Crystal & System & Theory & Remark & Result \\
\hline
single Ta-for-Al substitution 2.5 Å under the mixed Al–Sc termination of Al$_{3}$Sc(111) & - & r2SCAN+rVV10 on rescaled rev-vdW-DF2 geometries & the same calculation in rev-vdW-DF2 missed its lab check on pure metals & substitution energy (Ta taken from solid Ta, Al returned to solid Al) 1.32 eV; segregation energy (from the like site 4.9 Å deep, negative if this site is favored) -0.15 eV \\
one Zn atom filling a single Ti vacancy 1.3 Å beneath the Al-terminated (110) facet of Al$_{3}$Ti & optimized geometry has Zn off its nominal site & BEEF-vdW on rescaled rev-vdW-DF2 geometries & the same calculation in rev-vdW-DF2 missed its lab check on pure metals & substitution energy (Zn taken from solid Zn, Ti returned to solid Ti) 1.63 eV; segregation energy (from the like site 4.0 Å deep, negative if this site is favored) -0.13 eV \\
S in place of one W atom in the top plane of the W(100) surface & S relaxes off the site & RPBE on rescaled rev-vdW-DF2 geometries & the same calculation in rev-vdW-DF2 missed its lab check on pure metals; metastable, as the impurity lies over 1 eV lower away from the site & substitution energy (S taken from gaseous H2S minus H2, W returned to solid W) -1.51 eV; segregation energy (from the like site 4.6 Å deep, negative if this site is favored) -4.80 eV \\
Pt replacing one Si atom at a depth of 3.1 Å in Ni-terminated δ-Ni$_{2}$Si(100) & axes chosen so that b < a < c & BEEF-vdW on rescaled rev-vdW-DF2 geometries & the same calculation in rev-vdW-DF2 missed its lab check on pure metals; the clean slab may be magnetic; a whole plane shifted sideways, so it may depend on the slab's size & substitution energy (Pt taken from solid Pt, Si returned to solid Si) 1.95 eV \\
substitutional Zr at the Ir site 2.3 Å below the Al/Ir-terminated IrAl(110) surface & - & rev-vdW-DF2 & this method missed its lab check on pure metals & substitution energy (Zr taken from solid Zr, Ir returned to solid Ir) 0.67 eV; segregation energy (from the like site 4.4 Å deep, negative if this site is favored) -1.46 eV \\
substitutional Sb on the Ta site in amorphous Ta$_{2}$N & site-averaged & PBEsol on r2SCAN geometries & not checked against measurements; a learned potential made the glass & substitution energy (against bulk Sb and bulk Ta) 2.26 eV \\
Sn_Si in Mo$_{3}$Si(110) (Si termination, depth 3.2 Å) & - & RPBE on rescaled rev-vdW-DF2 geometries & the same calculation in rev-vdW-DF2 missed its lab check on pure metals & substitution energy (Sn taken from solid α-Sn, Si returned to solid Si) 1.83 eV \\
H in place of one Si atom 4.4 Å below the Co/Si-terminated CoSi(100) surface & H sits at the side of the vacancy, whose formation is included & rev-vdW-DF2 & this method missed its lab check on pure metals; the clean slab may be magnetic & substitution energy (H taken from gaseous ½ H2, Si returned to solid Si) 2.05 eV \\
Pd in place of one Ti atom 1.8 Å below the Si-terminated C54-TiSi2(111) surface & axes a < b < c & BEEF-vdW on rescaled rev-vdW-DF2 geometries & the same calculation in rev-vdW-DF2 missed its lab check on pure metals; the clean surface is partly reconstructed & substitution energy (Pd taken from solid Pd, Ti returned to solid Ti) 1.29 eV; segregation energy (from the like site 4.7 Å deep, negative if this site is favored) -0.40 eV \\
Hf in place of one Si atom 4.5 Å below the Si-terminated IrSi(011) surface & axes b < a < c & RPBE on rescaled rev-vdW-DF2 geometries & the same calculation in rev-vdW-DF2 missed its lab check on pure metals; a whole plane shifted sideways, so it may depend on the slab's size & substitution energy (Hf taken from solid Hf, Si returned to solid Si) 0.33 eV \\
substitutional W on the Ti site in amorphous TiSi & site-averaged & RPBE on r2SCAN geometries & not checked against measurements; a learned potential made the glass & substitution energy (against bulk W and bulk Ti) 1.16 eV \\
one Br atom filling a single Si vacancy 2.1 Å beneath the Sc-terminated (010) facet of ScSi & axes c < a < b & r2SCAN+rVV10 on rescaled rev-vdW-DF2 geometries & the same calculation in rev-vdW-DF2 missed its lab check on pure metals & substitution energy (Br taken from gaseous HBr minus ½ H2, Si returned to solid Si) 1.05 eV; segregation energy (from the like site 5.4 Å deep, negative if this site is favored) -0.43 eV \\
Nb(110) with one Nb atom 4.6 Å below the surface replaced by Zn & - & RPBE on rescaled rev-vdW-DF2 geometries & the same calculation in rev-vdW-DF2 missed its lab check on pure metals & substitution energy (Zn taken from solid Zn, Nb returned to solid Nb) 0.05 eV \\
Ir(100) with one Ir atom 1.8 Å below the surface replaced by F & - & rev-vdW-DF2 & this method missed its lab check on pure metals; the real surface reconstructs, unlike this one & substitution energy (F taken from gaseous HF minus ½ H2, Ir returned to solid Ir) 4.42 eV; segregation energy (from the like site 3.8 Å deep, negative if this site is favored) 0.03 eV \\
substitutional B on one Si site 0.5 Å below the Si-terminated (112) surface of tetragonal MoSi$_{2}$ & - & rev-vdW-DF2 & this method missed its lab check on pure metals & substitution energy (B taken from gaseous BH3 minus 3/2 H2, Si returned to solid Si) -0.36 eV; segregation energy (from the like site 4.4 Å deep, negative if this site is favored) -1.06 eV \\
one P atom filling a single Ru vacancy 1.3 Å beneath the Al-terminated (100) facet of RuAl & - & rev-vdW-DF2 & this method missed its lab check on pure metals; run without spin, though it may be magnetic; metastable, as the impurity lies over 1 eV lower away from the site & substitution energy (P taken from gaseous PH3 minus 3/2 H2, Ru returned to solid Ru) 1.14 eV; segregation energy (from the like site 4.3 Å deep, negative if this site is favored) 0.48 eV \\
Ta(110) with one Ta atom 2.2 Å below the surface replaced by O & optimized geometry has O off its nominal site & rev-vdW-DF2 & this method missed its lab check on pure metals & substitution energy (O taken from gaseous H2O minus H2, Ta returned to solid Ta) 0.55 eV; segregation energy (from the like site 4.6 Å deep, negative if this site is favored) 0.15 eV \\
Mo(110) with one Mo atom 4.4 Å below the surface replaced by Si & - & RPBE on rescaled rev-vdW-DF2 geometries & the same calculation in rev-vdW-DF2 missed its lab check on pure metals & substitution energy (Si taken from solid Si, Mo returned to solid Mo) -0.43 eV \\
Ru/Si-terminated CsCl-type RuSi(110) with one Ru atom replaced by Sn at a depth of 0.2 Å & optimized geometry has Sn off its nominal site & rev-vdW-DF2 & this method missed its lab check on pure metals & substitution energy (Sn taken from solid α-Sn, Ru returned to solid Ru) 1.15 eV; segregation energy (from the like site 4.2 Å deep, negative if this site is favored) -3.62 eV \\
Zn in place of one Ru atom 0.8 Å below the stepped Ru(10-15) surface & - & BEEF-vdW on rescaled rev-vdW-DF2 geometries & the same calculation in rev-vdW-DF2 missed its lab check on pure metals & substitution energy (Zn taken from solid Zn, Ru returned to solid Ru) -0.66 eV; segregation energy (from the like site 3.9 Å deep, negative if this site is favored) -1.03 eV \\
single Mg-for-Ni substitution 0.3 Å under the mixed Ni–Si termination of NiSi(111) & off-site relaxation of Mg, indices for a cell with b < a < c & rev-vdW-DF2 & this method missed its lab check on pure metals & substitution energy (Mg taken from solid Mg, Ni returned to ferromagnetic solid Ni) 0.60 eV; segregation energy (from the like site 4.0 Å deep, negative if this site is favored) -1.84 eV \\
substitutional Al on the Ta site in amorphous Ta$_{50}$C$_{25}$N$_{25}$ & site-averaged & PBEsol on r2SCAN geometries & not checked against measurements; a learned potential made the glass & substitution energy (against bulk Al and bulk Ta) 1.13 eV \\
single As-for-Si substitution 3.4 Å under the mixed Si–Ti termination of TiSi(210) & axes b < c < a & r2SCAN+rVV10 on rescaled rev-vdW-DF2 geometries & the same calculation in rev-vdW-DF2 missed its lab check on pure metals & substitution energy (As taken from gaseous AsH3 minus 3/2 H2, Si returned to solid Si) -0.44 eV; segregation energy (from the like site 5.0 Å deep, negative if this site is favored) -0.01 eV \\
substitutional Au on the Ti site in amorphous Ti$_{42}$C$_{17}$N$_{41}$ & site-averaged & r²SCAN & not checked against measurements; a learned potential made the glass & substitution energy (against bulk Au and bulk Ti) 5.41 eV \\
Cu(100) with one Cu atom 3.6 Å below the surface replaced by Ge & - & BEEF-vdW on rescaled rev-vdW-DF2 geometries & the same calculation in rev-vdW-DF2 missed its lab check on pure metals & substitution energy (Ge taken from solid Ge, Cu returned to solid Cu) 0.02 eV; segregation energy (from the like site 5.4 Å deep, negative if this site is favored) 0.01 eV \\
substitutional B on the Ti site in amorphous TiN & site-averaged & PBEsol on r2SCAN geometries & not checked against measurements; a learned potential made the glass & substitution energy (against bulk B and bulk Ti) 2.95 eV \\
Ru_Si in TaSi$_{2}$(10$\bar{1}$2) (Si termination, depth 1.9 Å) & - & rev-vdW-DF2 & this method missed its lab check on pure metals & substitution energy (Ru taken from solid Ru, Si returned to solid Si) 1.13 eV; segregation energy (from the like site 4.2 Å deep, negative if this site is favored) -0.54 eV \\
substitutional Ta on one Si site 0.5 Å below the Si-terminated (112) surface of tetragonal WSi$_{2}$ & - & rev-vdW-DF2 & this method missed its lab check on pure metals & substitution energy (Ta taken from solid Ta, Si returned to solid Si) 1.24 eV; segregation energy (from the like site 4.4 Å deep, negative if this site is favored) -0.28 eV \\
Sb in place of one Pd atom in the top plane of the Pd(100) surface & - & RPBE on rescaled rev-vdW-DF2 geometries & the same calculation in rev-vdW-DF2 missed its lab check on pure metals & substitution energy (Sb taken from gaseous SbH3 minus 3/2 H2, Pd returned to solid Pd) -3.36 eV; segregation energy (from the like site 3.9 Å deep, negative if this site is favored) -0.42 eV \\
Al in place of one Rh atom 4.3 Å below the Al/Rh-terminated RhAl(110) surface & - & r2SCAN+rVV10 on rescaled rev-vdW-DF2 geometries & the same calculation in rev-vdW-DF2 missed its lab check on pure metals; run without spin, though it may be magnetic & substitution energy (Al taken from solid Al, Rh returned to solid Rh) 2.76 eV \\
Hf_Si in PtSi(011) (Si termination, depth 5.1 Å) & axes chosen so that b < a < c & RPBE on rescaled rev-vdW-DF2 geometries & the same calculation in rev-vdW-DF2 missed its lab check on pure metals & substitution energy (Hf taken from solid Hf, Si returned to solid Si) 0.16 eV \\
substitutional Ge on the Ta site in amorphous Ta$_{2}$N & site-averaged & RPBE on r2SCAN geometries & not checked against measurements; a learned potential made the glass & substitution energy (against bulk Ge and bulk Ta) 1.56 eV \\